Within DD-r²SCANH, Ga₈N₇P (Cm) is found to have a calculated maximum gap around the Fermi energy of 2.220 eV and a calculated HOMO-LUMO energy gap ΔE_HL of 2.220 eV.